Simulation summary

crystal	space group	system	method	calculated band gap E$_g$ [eV]
Cd2SeTe	R-3m	-	r2SCAN+rVV10	0.00
tetragonal Al$_5$W$_2$Ta$_3$	P4/mmm	fixed Ta$_3$W$_2$Ru$_5$ cell	LDA	0.00